Calculated properties

| crystal | space group | functional | result |
|---|---|---|---|
| Ag5(AsO4)Se | P4/nmm | DFT (r2SCAN) | quadrupole coupling size (O) 6.74 MHz; highest NQR line (O) 2.02 MHz; field gradient Vzz (Se) 7.55 ×10²¹ V/m²; field gradient's asymmetry (Se) 0.00 |
| HfGa3Al2 | Cmmm | DFT (r2SCAN) | quadrupole coupling size (Al) 3.74 MHz; highest NQR line (Al) 1.05 MHz |
| orthorhombic AlScMgO4 | Imma | DFT (r2SCAN) | quadrupole coupling size (Sc) 9.11 MHz; highest NQR line (Sc) 1.81 MHz; field gradient Vzz (Al) -0.64 ×10²¹ V/m²; field gradient's asymmetry (Al) 0.75; quadrupole coupling size (Al) 2.27 MHz; highest NQR line (Al) 0.625 MHz |
| hexagonal Bi2NiLa6 | P-62m | r²SCAN+rVV10 | quadrupole coupling size (Bi) 45.2 MHz; highest NQR line (Bi) 7.13 MHz |
| orthorhombic RuOBrCl | Imm2 | r²SCAN+rVV10 | quadrupole coupling size (O) 1.85 MHz; highest NQR line (O) 0.555 MHz; field gradient Vzz (Br) -45.9 ×10²¹ V/m²; field gradient's asymmetry (Br) 0.22; quadrupole coupling size (Br) 343 MHz; highest NQR line (Br) 173 MHz |
| trigonal MoCrLaO6 | P-31c | r²SCAN+U | quadrupole coupling size (Cr) 0.100 MHz; highest NQR line (Cr) 0.050 MHz; field gradient Vzz (Mo) 2.70 ×10²¹ V/m²; field gradient's asymmetry (Mo) 0.00; quadrupole coupling size (Mo) 1.44 MHz; highest NQR line (Mo) 0.432 MHz |
| orthorhombic Pd2ZrHf | Amm2 | DFT (r2SCAN) | quadrupole coupling size (Zr) 9.66 MHz; highest NQR line (Zr) 2.78 MHz |
| triclinic C10H9IO2S | P-1 | r²SCAN+rVV10 | quadrupole coupling size (I) 1840 MHz; highest NQR line (I) 552 MHz |